Simulation summary

At the r2SCAN level, La6FeSn2 (Fm-3m) shows a real part of the dielectric constant at a wavelength of 633 nm of 3.8 and an imaginary part of the dielectric function at 633 nm of 17. According to r2SCAN, Au<sub>8</sub>Zn (I4/mmm, no. 139) has a real part of the dielectric constant at a wavelength of 633 nm of -14 and an imaginary part of the dielectric function at 633 nm of 3.5. At the r2SCAN level, TiAl<sub>3</sub>C<sub>3</sub> (P6<sub>3</sub>/mmc, no. 194) shows a real part of the dielectric constant at a wavelength of 633 nm of 6.2 and an imaginary part of the dielectric function at 633 nm of 6.5. At the r2SCAN level, Sr3Mg3Ga8 (Immm) shows a real part of the dielectric constant at a wavelength of 633 nm of 2.3 and an imaginary part of the dielectric function at 633 nm of 29. According to r2SCAN, Mg<sub>2</sub>Ni<sub>2</sub>AuZn<sub>5</sub> (P4/mbm, no. 127) has a real part of the dielectric constant at a wavelength of 633 nm of -11 and an imaginary part of the dielectric function at 633 nm of 16. According to r2SCAN, Ta<sub>2</sub>Ni<sub>2</sub>Ir (P4/mbm, no. 127) has a real part of the dielectric constant at a wavelength of 633 nm of 13 and an imaginary part of the dielectric function at 633 nm of 19. At the r2SCAN level, Hf5Rh2In4 (Pbam) shows a real part of the dielectric constant at a wavelength of 633 nm of 2.7 and an imaginary part of the dielectric function at 633 nm of 26. At the r2SCAN+rVV10 level, Y<sub>2</sub>SnSe (R-3m, no. 166) shows a real part of the dielectric constant at a wavelength of 633 nm of 6.3 and an imaginary part of the dielectric function at 633 nm of 13. According to r2SCAN+rVV10, LaHf<sub>4</sub>Se<sub>8</sub> (R-3m, no. 166) has a real part of the dielectric constant at a wavelength of 633 nm of 9.1 and an imaginary part of the dielectric function at 633 nm of 1.5. According to r2SCAN, Zr<sub>3</sub>GeC (Cmcm, no. 63) has a real part of the dielectric constant at a wavelength of 633 nm of 5.6 and an imaginary part of the dielectric function at 633 nm of 15. According to r2SCAN, Y<sub>2</sub>Pt<sub>4</sub>GaSn<sub>3</sub> (P-4m2, no. 115) has a real part of the dielectric constant at a wavelength of 633 nm of -2.0 and an imaginary part of the dielectric function at 633 nm of 9.9. At the r2SCAN level, Zr<sub>5</sub>O<sub>2</sub>N (C2/c, no. 15) shows a real part of the dielectric constant at a wavelength of 633 nm of 3.5 and an imaginary part of the dielectric function at 633 nm of 17.